Calculated properties

[r2SCAN+rVV10 with HSE06 band edges] Ca2SiSe4 (Pnma), Al on Si's site (remark: further charges may be stable): zero phonon line (electron capture at charge 0) = 2.73 eV, relaxation energy (electron capture at charge 0) = 0.55 eV, mean phonon energy (electron capture at charge 0) = 26 meV, lower bound on the Huang Rhys factor (electron capture at charge 0) = 21.3, classical barrier to nonradiative capture (electron capture at charge 0) = 2.15 eV, emission peak if radiative (electron capture at charge 0) = 2.18 eV
[r2SCAN with HSE06 band edges] lithium tungsten oxide Li4WO5 (P-1), H interstitial (remark: further charges may be stable): zero phonon line (hole capture at charge 0) = 3.75 eV, relaxation energy (hole capture at charge 0) = 1.12 eV, mean phonon energy (hole capture at charge 0) = 85 meV, lower bound on the Huang Rhys factor (hole capture at charge 0) = 13.2, classical barrier to nonradiative capture (hole capture at charge 0) = 1.54 eV, emission peak if radiative (hole capture at charge 0) = 2.63 eV
[r2SCAN with HSE06 band edges] InAl7N8 (Cm), Dy on In's site: zero phonon line (electron capture at charge +1) = 3.93 eV, relaxation energy (electron capture at charge +1) = 0.64 eV, mean phonon energy (electron capture at charge +1) = 69 meV, lower bound on the Huang Rhys factor (electron capture at charge +1) = 9.4, classical barrier to nonradiative capture (electron capture at charge +1) = 4.17 eV, emission peak if radiative (electron capture at charge +1) = 3.28 eV
[r2SCAN+rVV10 with HSE06 band edges] barium arsenide Ba3As14 (P21/c), Ba vacancy, Wyckoff 4e, x = 0.18, y = 0.16, z = 0.37 (remark: further charges may be stable): zero phonon line (electron capture at charge +2) = 1.11 eV, relaxation energy (electron capture at charge +2) = 0.27 eV, mean phonon energy (electron capture at charge +2) = 16 meV, lower bound on the Huang Rhys factor (electron capture at charge +2) = 16.5, classical barrier to nonradiative capture (electron capture at charge +2) = 0.67 eV, emission peak if radiative (electron capture at charge +2) = 0.84 eV
[r2SCAN+rVV10 with HSE06 band edges] zinc-blende GaSb (F-43m), Sb on Ga's site: zero phonon line (electron capture at charge +2) = 0.63 eV, relaxation energy (electron capture at charge +2) = 0.13 eV, mean phonon energy (electron capture at charge +2) = 19 meV, lower bound on the Huang Rhys factor (electron capture at charge +2) = 6.8, classical barrier to nonradiative capture (electron capture at charge +2) = 0.49 eV, emission peak if radiative (electron capture at charge +2) = 0.50 eV
[r2SCAN with HSE06 band edges] zirconium germanate (ZrGeO4) (I41/a), Sb atom occupying a Ge lattice site (remark: further charges may be stable): zero phonon line (hole capture at charge -1) = 4.10 eV, relaxation energy (hole capture at charge -1) = 1.04 eV, mean phonon energy (hole capture at charge -1) = 77 meV, lower bound on the Huang Rhys factor (hole capture at charge -1) = 13.4, classical barrier to nonradiative capture (hole capture at charge -1) = 2.26 eV, emission peak if radiative (hole capture at charge -1) = 3.06 eV
[r2SCAN with HSE06 band edges] gallium titanium oxide Ga4TiO8 (C2/m), native Ga interstitial (remark: further charges may be stable): zero phonon line (hole capture at charge +1) = 2.99 eV, relaxation energy (hole capture at charge +1) = 1.12 eV, mean phonon energy (hole capture at charge +1) = 55 meV, lower bound on the Huang Rhys factor (hole capture at charge +1) = 20.3, classical barrier to nonradiative capture (hole capture at charge +1) = 0.79 eV, emission peak if radiative (hole capture at charge +1) = 1.87 eV
[r2SCAN with HSE06 band edges] 4H-silicon carbide, Co atom occupying a Si lattice site, 2b position, fractional coordinates 1/3, 2/3, 0.25: zero phonon line (hole capture at charge -1) = 1.73 eV, relaxation energy (hole capture at charge -1) = 0.28 eV, mean phonon energy (hole capture at charge -1) = 82 meV, lower bound on the Huang Rhys factor (hole capture at charge -1) = 3.5, classical barrier to nonradiative capture (hole capture at charge -1) = 1.85 eV, emission peak if radiative (hole capture at charge -1) = 1.44 eV
[r2SCAN with HSE06 band edges] lead tetraborate (PbB4O7) (Pmn21), N atom occupying an O lattice site, crystallographic site 4b, atomic coordinates (0.22, 0.87, 0.32): zero phonon line (electron capture at charge 0) = 4.01 eV, relaxation energy (electron capture at charge 0) = 1.28 eV, mean phonon energy (electron capture at charge 0) = 115 meV, classical barrier to nonradiative capture (electron capture at charge 0) = 1.46 eV, emission peak if radiative (electron capture at charge 0) = 2.73 eV, emission width at 300 K (electron capture at charge 0) = 0.91 eV
[r2SCAN with HSE06 band edges] CuAu-ordered AlGaN2 (P-4m2), Ga vacancy: zero phonon line (electron capture at charge -2) = 0.99 eV, relaxation energy (electron capture at charge -2) = 0.57 eV, mean phonon energy (electron capture at charge -2) = 72 meV, lower bound on the Huang Rhys factor (electron capture at charge -2) = 7.9, classical barrier to nonradiative capture (electron capture at charge -2) = 0.08 eV
[r2SCAN with HSE06 band edges] RbAlSiO4 (Pna21), F on O's site, site 4a at 0.01 0.41 0.52: zero phonon line (hole capture at charge 0) = 5.12 eV, relaxation energy (hole capture at charge 0) = 3.25 eV, mean phonon energy (hole capture at charge 0) = 51 meV, lower bound on the Huang Rhys factor (hole capture at charge 0) = 63.4, classical barrier to nonradiative capture (hole capture at charge 0) = 0.27 eV, emission peak if radiative (hole capture at charge 0) = 1.87 eV
[r2SCAN with HSE06 band edges] α-quartz-type GaAsO4 (P3121), Si on As's site (remark: further charges may be stable): zero phonon line (electron capture at charge 0) = 2.88 eV, relaxation energy (electron capture at charge 0) = 1.10 eV, mean phonon energy (electron capture at charge 0) = 71 meV, lower bound on the Huang Rhys factor (electron capture at charge 0) = 15.4, classical barrier to nonradiative capture (electron capture at charge 0) = 0.72 eV, emission peak if radiative (electron capture at charge 0) = 1.78 eV